Simulation summary

monoclinic La2CuSi2 (space group No. 12), Sb at the Si position (Sb_Si) (3-fold site), 1 out of 12 by r²SCAN+SOC (remark: doubtful: it includes the strain energy of another functional's geometry) → substitutional energy -0.29 eV
monoclinic Ag2CuIn4 (space group No. 12), (0 0 1) face, t_film = 10.8 Å by DFT-PBEsol → E_vac − EF 4.05 eV
monoclinic CoCr2Te4 (space group No. 12), (0 0 1) face, t_film = 11.6 Å by DFT-PBEsol → E_surf 1.01 J/m2
tetragonal VCo4Al5 (space group No. 123), neutral Co monovacancy (v_Co) (site 2 of 2), cell size N_atoms = 40 by DFT-r2SCAN → mean outward NN displacement Δr around the defect -0.051 Å, max. displacement of host atoms 0.059 Å
tetragonal CoNi2Sb (space group No. 123), Pb at the Sb position (Pb_Sb), 1 out of 8 by BLYP (remark: doubtful: it includes the strain energy of another functional's geometry) → substitutional energy 0.98 eV
HfNb2Sn (space group P21/m), (100) surface, 4.2 Å film by r²SCAN+SOC → E_vac − EF 3.99 eV
scheelite-type hafnium germanate, Br at the O position (Br_O), 1 out of 16 by DFT (LDA) (remark: doubtful: it includes the strain energy of another functional's geometry) → substitutional energy 7.02 eV
monoclinic Sn8Ge3Si5 (space group No. 6), P at the Si position (P_Si) (site 3 of 5), 1 out of 10 by DFT-PBEsol → N(E) within ~0.4 eV of EF 0.177 states/eV per atom